| Crystal | Case | Functional | Remark | Mean number of bonds to the surface [per molecule] | Mean bond length from the molecule's S to the surface's Ag [Å] |
|---|---|---|---|---|---|
| (111) face of bare silver | ordered monolayer of the thiol C2H6S (R-SH → RS* + ½ H2, R = ethyl), 4.63 molecules/nm², 1 per cell | rev-vdW-DF2 | without the metal adatoms that real thiolates bind | 3 | 2.68 |